| formula | symmetry | method | result |
|---|---|---|---|
| Al5GaAs2Sb4 | C2 | LDA | average distance from Ga to its 4 nearest neighbors 2.551 Å; average distance from Al to its 4 nearest neighbors 2.579 Å |
| Al3Ga2P4Sb | Cm | GGA-PBE | average distance from Ga to its 4 nearest neighbors 2.438 Å; average distance from Al to its 4 nearest neighbors 2.454 Å |
| In3Ga2N5 | Cm, monoclinic | GGA-PBEsol | average distance from Ga to its 4 nearest neighbors 1.973 Å |
| Ga3AlN4 | Cm | GGA-PBE | average distance from Ga to its 4 nearest neighbors 1.967 Å |
| LuAlGa2O6 | Cm, monoclinic | GGA-PBE | average distance from Ga to its 4 nearest neighbors 1.879 Å; average distance from Al to its 4 nearest neighbors 1.952 Å |
| Sc2GaAl3N6 | Cm | GGA-PBEsol | average distance from Ga to its 4 nearest neighbors 1.956 Å; average distance from Sc to its 4 nearest neighbors 2.050 Å |
| Al2Ga2PBi2Sb | C2, monoclinic | GGA-PBEsol | average distance from Ga to its 4 nearest neighbors 2.623 Å; average distance from Al to its 4 nearest neighbors 2.632 Å |
| In3Ga3Al2N8 | Pm, monoclinic | GGA-PBE | average distance from Ga to its 4 nearest neighbors 1.988 Å; average distance from In to its 4 nearest neighbors 2.156 Å |
| AlGa3O6 | Cm, monoclinic | GGA-PBE | average distance from Ga to its 4 nearest neighbors 1.903 Å; average distance from Al to its 4 nearest neighbors 1.917 Å |
| InGaAl3B3N8 | Pm, monoclinic | GGA-PBEsol | average distance from Ga to its 4 nearest neighbors 1.959 Å; average distance from In to its 4 nearest neighbors 2.076 Å |
| InGa3As3Sb | Cm, monoclinic | GGA-PBEsol | average distance from Ga to its 4 nearest neighbors 2.522 Å |
| In2GaB2AlAs6 | Cm, monoclinic | GGA-PBEsol | average distance from Ga to its 4 nearest neighbors 2.474 Å; average distance from B to its 4 nearest neighbors 2.150 Å |